## tetragonal Zn5InTe (P4/mmm)
r2SCAN+rVV10 results
D(E) averaged from about 0.2 eV below to about 0.2 eV above EF: 0.293 states/eV per atom

## trigonal Co5Pd (P-3m1)
MVS results
magnetic moment: 1.61 μB per atom

## MgPt6Cu (Fm-3m)
PBEsol results
remark: doubtful
D(E) averaged from about 0.2 eV below to about 0.2 eV above EF: 0.809 states/eV per atom

## orthorhombic AlBN2 (Pmc21), ε_biax = -2.4% in the (100) plane
HSE06 results
calculated bandgap: 6.02 eV

## trigonal CaMg5Bi4 (P-3m1)
PBEsol results
enthalpy of formation: -0.40 eV/atom

## trigonal KGaO2 (potassium metagallate) (P-3m1)
PET-MAD-S 1.6 (machine-learned potential) results
incompressibility: 120 GPa

## monoclinic Sr5CaAg4In2 (C2/m)
PBEsol results
min. optical phonon freq. at Γ (imag. as negative): -30.28 1/cm

## trigonal Ti2PtS2Se4 (P3m1)
rVV10+SOC results
D(E) averaged from about 0.2 eV below to about 0.2 eV above EF: 0.299 states/eV per atom

## Ta4TiVN6 (P-6)
LDA results
calculated bandgap: 0.00 eV

## cubic CsI (cesium iodide) (Fm-3m)
PET-OMAD-S (machine-learned potential) results
shear modulus (VRH average): 3.77 GPa
Hill-averaged Young's modulus: 9.94 GPa
stiffness matrix element C11: 22.33 GPa
stiffness matrix element C12: 2.64 GPa
stiffness matrix element C44: 1.72 GPa
maximum zone-centre phonon frequency ω_max of the modelled cell: 60.04 1/cm
experimental value: CsI (Pm-3m): shear modulus 7.2 GPa; CsI (cubic, Pm-3m): Young's modulus 18 GPa (polycrystal, 293 K)

## trigonal MgCdHg4Te6 (P3m1), ε_biax = +1% in the (0001) plane
PBEsol results
remark: without LO-TO splitting
highest optical phonon frequency at Γ: 250 1/cm

## trigonal Mg3STe2 (P-3m1), ε_biax = -1% in the (10-10) plane
r2SCAN results
remark: without LO-TO splitting
highest optical phonon frequency at Γ: 311 1/cm

## WVSe3Te (P3m1)
r2SCAN+rVV10 results
magnetic moment: 0.17 μB per atom

## Cd2HgZnS4 (Pmm2)
PBEsol results
min. optical phonon freq. at Γ (imag. as negative): 31.02 1/cm

## orthorhombic NbVFe (Imma), ε_biax = +2.4% in the (010) plane
PBEsol results
D(E) averaged from about 0.2 eV below to about 0.2 eV above EF: 1.269 states/eV per atom
spin polarization near the Fermi level: 3.57 %
largest atomic spin magnetic moment: 0.910 Bohr magnetons
E_strain: 11.95 meV atom⁻¹
average in-plane stress (tensile positive): 5.498 GPa

## cubic Cs3TaS4 (I-43m), constrained to the Tl3TaS4 lattice
DD-RSH-CAM results
calculated smallest direct gap: 4.495 eV

## Co2Zn2Si (P-3m1)
PBEsol+DMFT results
calculated bandgap: 0.00 eV

## tetragonal BaSr2Ti3O9 (P4/mmm)
r2SCAN results
cell volume per atom: 12.2 Å^3/atom

## tetragonal ScIrSi3 (I4mm)
PBEsol results
remark: without LO-TO splitting
highest optical phonon frequency at Γ: 460 1/cm

## Ca2La4Sn2AsN (I4/mmm)
optB86b-vdW results
remark: doubtful: it includes the strain energy of another functional's geometry
enthalpy of formation: -0.91 eV/atom

## tetragonal CaLa2Ga3 (P4/mmm)
BLYP results
enthalpy of formation: -0.52 eV/atom

## orthorhombic BaLu2O4 (Cmcm)
HSE06+BSE results
refractive index at 589 nm including excitonic effects: 2.106

## NbPt2 (Immm), on the lattice of NbCo2
PET-OMat-S (machine-learned potential) results
remark: without LO-TO splitting
highest optical phonon frequency at Γ: 299 1/cm

## hexagonal CaNi3Zn2 (P6/mmm)
PET-OMat-S (machine-learned potential) results
stiffness matrix element C44: 57.18 GPa
Poisson's ratio (Voigt–Reuss–Hill average): 0.280
longitudinal wave speed cL in a polycrystal: 5.227 km/s
polycrystalline transverse sound velocity: 2.889 km/s
elastic-constant Debye temperature TD: 388.6 K